Within r2SCAN molecular dynamics, the recoil ejection of F from the surface of fluorinated monoclinic HfO2(001), with 7.6 bridging F per nm² (kick 25° from the outward normal at a random open azimuth to the F atom, which has 2 F-Hf bonds to the surface and is outermost, 1.06 nm² cell at 0 K, one trajectory after a recoil of 9.732 eV) (remark: the fragment may still share charge with the slab where its flight was stopped) is found to have a magnetization integrated over the atomic spheres of the F at 6.46 fs of 0.00 μ_B, a magnetization integrated over the atomic spheres of the F at 12.52 fs of 0.00 μ_B, a magnetization integrated over the atomic spheres of the F at 19.29 fs of 0.00 μ_B, a magnetization integrated over the atomic spheres of the F at 28.14 fs of 0.00 μ_B, a magnetization integrated over the atomic spheres of the F at 37.97 fs of 0.00 μ_B and a magnetization integrated over the atomic spheres of the F at 47.07 fs of 0.28 μ_B.
Within r2SCAN molecular dynamics, the recoil ejection of F from the surface of initially bare α-quartz SiO2(0001), closed by siloxane bridges, then modified (added HF: 0.7 per nm²) (PKA: outermost F with 1 F–Si bond to the surface, E_PKA = 8.162 eV, direction: outward normal, cell: 1.44 nm², temperature: 0 K, one trajectory) is found to have a magnetization integrated over the atomic spheres of the F at 6.22 fs of 0.00 μ_B, a magnetization integrated over the atomic spheres of the F at 13.91 fs of 0.00 μ_B, a magnetization integrated over the atomic spheres of the F at 22.9 fs of 0.41 μ_B, a magnetization integrated over the atomic spheres of the F at 34.9 fs of 0.59 μ_B and a magnetization integrated over the atomic spheres of the F at 51.4 fs of 0.59 μ_B.
The recoil ejection of F from the surface of (100) silicon substrate, originally bare with buckled dimers in a p(2×2) pattern, that has taken up 5.1 × 10¹⁴ HF/cm² (PKA: outermost F with 1 F–Si bond to the surface, E_PKA = 7.753 eV, direction: outward normal, cell: 1.18 nm², temperature: 0 K, one trajectory) was studied in r2SCAN molecular dynamics, where its magnetization integrated over the atomic spheres of the F at 6.31 fs equals 0.00 μ_B, its magnetization integrated over the atomic spheres of the F at 13.71 fs equals 0.00 μ_B, its magnetization integrated over the atomic spheres of the F at 22.51 fs equals 0.00 μ_B, its magnetization integrated over the atomic spheres of the F at 33.01 fs equals 0.40 μ_B, its magnetization integrated over the atomic spheres of the F at 46.51 fs equals 0.49 μ_B and its magnetization integrated over the atomic spheres of the F at 61.51 fs equals 0.53 μ_B.
Within r2SCAN molecular dynamics, the recoil ejection of F from the surface of rearranged form of fluorinated β-Ga2O3(010), with terminal F and bridging F (PKA: outermost F with 1 F–Ga bond to the surface, E_PKA = 5.731 eV, direction: outward normal, cell: 1.37 nm², temperature: 0 K, one trajectory) is found to have a magnetization integrated over the atomic spheres of the F at 7.49 fs of 0.00 μ_B, a magnetization integrated over the atomic spheres of the F at 17.21 fs of 0.00 μ_B, a magnetization integrated over the atomic spheres of the F at 31 fs of 0.55 μ_B, a magnetization integrated over the atomic spheres of the F at 48.72 fs of 0.67 μ_B and a magnetization integrated over the atomic spheres of the F at 69.72 fs of 0.76 μ_B.